First-principles data

RPBE run on single tin adatom at a close-packed step of Cu(100) (remark: the same calculation in r2SCAN+rVV10 missed its lab check on metal adatoms) finished: ΔE_ads at the bottom of the step, from the free atom (negative for exothermic adsorption) = -3.453 eV
r2SCAN+rVV10 run on isolated Al adatom at an Ti-alloyed B-type step edge on Al(111) (Ti in alternate edge sites) (remark: this method missed its lab check on metal adatoms; the slab's magnetism may be an artefact; the added element's arrangement is assumed) finished: ΔE_ads at the bottom of the step, from the free atom (negative for exothermic adsorption) = -3.700 eV
RPBE run on a single Co adatom at a B step (with a triangular microfacet) of Ag(111) (remark: the same calculation in r2SCAN+rVV10 missed its lab check on metal adatoms) finished: ΔE_ads at the bottom of the step, from the free atom (negative for exothermic adsorption) = -2.449 eV
r2SCAN+rVV10 run on lone In adatom at a square-microfaceted A step on Hf(0001) (remark: this method missed its lab check on metal adatoms; the program warned about an electronic state; the slab's magnetism may be an artefact) finished: ΔE_ads at the bottom of the step, from the free atom (negative for exothermic adsorption) = -3.868 eV
r2SCAN+rVV10 run on lone Zr adatom at a square-microfaceted A step on Ni(111) (remark: this method missed its lab check on metal adatoms) finished: ΔE_ads at the bottom of the step, from the free atom (negative for exothermic adsorption) = -7.138 eV
PBEsol run on lone Ti adatom at a square-microfaceted A step on Au(111) (remark: the same calculation in r2SCAN+rVV10 missed its lab check on metal adatoms; the adatom is metastable, as it's lower once it enters or rearranges the surface) finished: ΔE_ads at the bottom of the step, from the free atom (negative for exothermic adsorption) = -5.465 eV
PBEsol run on lone Bi adatom at a square-microfaceted A step on Ti(0001) (remark: the same calculation in r2SCAN+rVV10 missed its lab check on metal adatoms) finished: ΔE_ads at the bottom of the step, from the free atom (negative for exothermic adsorption) = -5.036 eV
r2SCAN+rVV10 run on lone Sn adatom at a square-microfaceted A step on Pt(111) (remark: this method missed its lab check on metal adatoms; the slab's magnetism may be an artefact) finished: ΔE_ads at the bottom of the step, from the free atom (negative for exothermic adsorption) = -6.072 eV
RPBE run on lone Ti adatom at a square-microfaceted A step on Pd(111) (remark: the same calculation in r2SCAN+rVV10 missed its lab check on metal adatoms; the adatom is metastable, as it's lower once it enters or rearranges the surface; the program warned about an electronic state; the slab's magnetism may be an artefact) finished: ΔE_ads at the bottom of the step, from the free atom (negative for exothermic adsorption) = -6.634 eV
RPBE run on single Ni atom adsorbed at the B step edge (triangular microfacet) of Ir(111) (remark: the same calculation in r2SCAN+rVV10 missed its lab check on metal adatoms) finished: ΔE_ads at the bottom of the step, from the free atom (negative for exothermic adsorption) = -4.102 eV
RPBE run on a single Bi adatom at a B step (with a triangular microfacet) of Zn(0001) (remark: the same calculation in r2SCAN+rVV10 missed its lab check on metal adatoms; the adatom is metastable, as it's lower once it enters or rearranges the surface) finished: ΔE_ads at the bottom of the step, from the free atom (negative for exothermic adsorption) = -2.173 eV
RPBE run on single platinum adatom at a close-packed step of Nb(110) (remark: the same calculation in r2SCAN+rVV10 missed its lab check on metal adatoms; the slab's magnetism may be an artefact) finished: ΔE_ads at the bottom of the step, from the free atom (negative for exothermic adsorption) = -6.461 eV
RPBE run on a single Sn adatom at a close-packed step of V(110) (remark: the same calculation in r2SCAN+rVV10 missed its lab check on metal adatoms; the program warned about an electronic state) finished: ΔE_ads at the bottom of the step, from the free atom (negative for exothermic adsorption) = -4.330 eV
r2SCAN+rVV10 run on single palladium adatom at a close-packed step of Ta(110) (remark: this method missed its lab check on metal adatoms; the slab's magnetism may be an artefact) finished: ΔE_ads at the bottom of the step, from the free atom (negative for exothermic adsorption) = -5.844 eV
PBEsol run on isolated Ru adatom at the B step of Ru(0001) (triangular microfacet) whose edge row has Ni in every third site (remark: the same calculation in r2SCAN+rVV10 missed its lab check on metal adatoms; functionals disagree on its spin; the added element's arrangement is assumed) finished: ΔE_ads at the bottom of the step, from the free atom (negative for exothermic adsorption) = -6.816 eV
RPBE run on lone Al adatom at a square-microfaceted A step on Mg(0001) (remark: the same calculation in r2SCAN+rVV10 missed its lab check on metal adatoms; the adatom is metastable, as it's lower once it enters or rearranges the surface) finished: ΔE_ads at the bottom of the step, from the free atom (negative for exothermic adsorption) = -2.837 eV